formula, space group, method, C_abs/V of a small sphere in water (400–700 nm) [μm²/μm³], C_abs/V of a small sphere in water (700–1350 nm) [μm²/μm³]
MgNbPd4, C2/m, DFT (r2SCAN), 12, 5.0
Hf4PdCuP2, Pm, DFT (r2SCAN), 14, 7.0
YRh3As, I4mm, DFT (r2SCAN), 14, 4.1
Ba4ZnIn, P4/mmm, r²SCAN+rVV10, 37, 8.3
Hf2IrGa2, P4/mnc, DFT (r2SCAN), 11, 3.3
Zr2Cu5Zn12, R-3m, DFT (r2SCAN), 19, 4.7
La3Zn2Al9, Immm, DFT (r2SCAN), 11, 3.9
YMg2Zn, F-43m, DFT (r2SCAN), 13, 5.7
Y6As2Te3Se, C2/m, r²SCAN+rVV10, 15, 18
Cu3MgNi4O12, Im-3, r²SCAN+U, 20, 11
Mg2Au2Sn, P4/mbm, DFT (r2SCAN), 9.3, 2.4
hafnium metal, P63/mmc, DFT (r2SCAN), 17, 5.3
Ca2IrGe2, C2/m, DFT (r2SCAN), 15, 6.8
CsH2Te, Cmcm, r²SCAN+rVV10, 6.0, 11
Mg3Pd7P4, C2/m, DFT (r2SCAN), 20, 6.7
Ba2Ag3In4Al, P-4m2, DFT (r2SCAN), 22, 6.1
Pd3Au4Zn2, C2/m, DFT (r2SCAN), 20, 4.9
Sr2PdAlO6, I4/m, DFT (r2SCAN), 8.6, 3.5
La4Ir3, C2/m, DFT (r2SCAN), 13, 6.8
CaAg2In, Fm-3m, DFT (r2SCAN), 33, 4.2
MgIrPdIn, F-43m, DFT (r2SCAN), 25, 5.7
Sr2IrCu3Ge4, P-4m2, DFT (r2SCAN), 28, 4.3
Y6Ru2Cu, Immm, DFT (r2SCAN), 16, 5.0
Sc4Hf3ZrN8, R-3m, DFT (r2SCAN), 45, 2.5
Sr2Pd5Ag5, Pmmm, DFT (r2SCAN), 20, 5.2
La4Sb2N, I4/mmm, r²SCAN+rVV10, 14, 13
La2IrCu3Ga4, P-4m2, DFT (r2SCAN), 23, 4.9
Rh2Sb, Fm-3m, DFT (r2SCAN), 19, 6.9
ZrGaAl, P-6m2, DFT (r2SCAN), 11, 5.5
Cu6TiGeSe8, F-43m, DFT (r2SCAN), 18, 9.8
CrMnFe2, Immm, DFT (r2SCAN), 10, 3.4
SrLa2YSe4, P2/m, r²SCAN+rVV10, 23, 28